DFT results

formula & symmetry & system & method & remark & result \\
\hline
InBAs$_2$ & R3m & (11-20) slab, 5.7 Å slab & revPBE+D3(BJ) & - & ionization potential 4.00 eV \\
AlNbO$_4$ & Cmmm & - & LDA & - & formation energy -3.16 eV per atom \\
BaPbTi$_2$O$_6$ & P4mm & neutral missing titanium atom (VTi), relative to the pure elements, supercell of 30 atoms & rVV10 & doubtful: it includes the strain energy of another functional's geometry & formation energy 13.02 eV \\
LaCoAl$_4$ & Pmma & neutral missing aluminum atom (VAl) (next to 2 Co), supercell of 24 atoms & PBEsol & - & mean outward shift of the defect site's first shell of neighbours 0.068 Å; largest shift of a host atom 0.114 Å \\